Calculations on an ordered alloy with N substituting for 1 of 8 P atoms in InP (#216) (neutral In8P7N supercell, space group F-43m, (111)[11-2] shear, all other stress components relaxed) with DFT (r2SCAN) (remark: on a k-mesh that may miss the band edges) yield a computed E_LUMO − E_HOMO (shear strain = 17.5%, zero if carrier-doped by the guest) of 0.19 eV, a computed E_LUMO − E_HOMO (shear strain = 21%, zero if carrier-doped by the guest) of 0.14 eV, a computed E_LUMO − E_HOMO (shear strain = 24.5%, zero if carrier-doped by the guest) of 0.12 eV, a computed E_LUMO − E_HOMO (shear strain = 28%, zero if carrier-doped by the guest) of 0.14 eV, a computed E_LUMO − E_HOMO (shear strain = 31.5%, zero if carrier-doped by the guest) of 0.14 eV and a computed E_LUMO − E_HOMO (shear strain = 33.2%, zero if carrier-doped by the guest) of 0.08 eV. Calculations on CdS (#186) (hexagonal wurtzite, shear plane (0001), shear direction [2-1-10], cell otherwise free to deform) with DFT (r2SCAN) (remark: on a k-mesh that may miss the band edges) yield a computed energy gap Eg at a shearing strain of 0% of 1.62 eV, a computed energy gap Eg at a shearing strain of 1.4% of 1.61 eV, a computed energy gap Eg at a shearing strain of 3.5% of 1.58 eV, a computed energy gap Eg at a shearing strain of 7% of 1.51 eV, a computed energy gap Eg at a shearing strain of 10.5% of 1.44 eV and a computed energy gap Eg at a shearing strain of 14% of 1.38 eV.